Computed values

TiPt2S2Se4, free-standing 2D crystal, uniaxially strained by +1% along a shortest lattice vector by PBEsol -> electron band mass 0.89 m_0
CoIrGeSi (Pmn21, No. 31) by MACE-MPA-0 (machine-learned potential) -> ΔHf -0.45 eV atom⁻¹
Pb3HfTi2O9 (P4/mmm, No. 123) by MACE-MPA-0+D3(BJ) (machine-learned potential) (remark: without LO-TO splitting) -> highest phonon wavenumber at q = 0 (without LO–TO splitting) 785 cm^-1
ScGeSbTe4 (R3m, No. 160), under biaxial strain of -2% in the (0001) plane by rVV10 -> strain energy 5.598 meV per atom, mean in-plane normal stress in the tension-positive convention -1.448 GPa
Pb2ZrSnO6 (R3m, No. 160), -2.25% [0001] uniaxial strain, lateral dimensions fixed by HSE06@PBE -> calculated minimum direct band gap 4.477 eV
Sn2CGe (P3m1, No. 156) by PET-OMat-S (machine-learned potential) -> polycrystalline shear modulus in the Voigt-Reuss-Hill approximation 28.11 GPa, Young's modulus (Voigt–Reuss–Hill average) 73.31 GPa, elastic tensor component C11 92.32 GPa, elastic tensor component C12 43.10 GPa, elastic tensor component C13 43.12 GPa, elastic tensor component C33 121.5 GPa
Cu2GeO4 (I-42m, No. 121) by r2SCAN -> ΔHf -1.07 eV atom⁻¹
BaSrPt2O6 (P-6m2, No. 187), at a pressure of 2.5 GPa by HSE03 -> calculated bandgap energy 3.09 eV